Calculated properties

When Ba$_2$SrTeO$_6$ (C2/m) is calculated with r²SCAN, the highest phonon frequency ω$_{max}$ is 727 1/cm, the mean phonon frequency is 296 1/cm, the Debye temperature from the mean phonon frequency is 568 K, the largest frequency gap in the phonon band structure is 132 1/cm, the ZPVE is 55.1 meV atom⁻¹ and the constant-volume specific heat capacity at 298 K is 0.346 J g⁻¹ K⁻¹. We ran r²SCAN on PrSF (P4/nmm) (300 K) and found that its phonon frequency at 50% of cumulative κ$_{lat}$ (grain size 100 nm) is 83 1/cm and its phonon frequency at 90% of cumulative κ$_{lat}$ (grain size 100 nm) is 214 1/cm. We ran r²SCAN and HSE06 on CaFeOS (P6$_3$mc) (remark: signs depend on the cell's orientation) and found that its piezo coefficient d15 is 18.2 pC/N, its piezo coefficient d31 is 5.4 pC/N and its piezo coefficient d33 is -10.8 pC/N. When the barium zinc silicide BaZnSi (P6$_3$/mmc) is calculated with r²SCAN, the transition temperature T$_c$ calculated with μ* set to 0.10 is 0.00 K and the transition temperature T$_c$ calculated with μ* set to 0.16 is 0.00 K.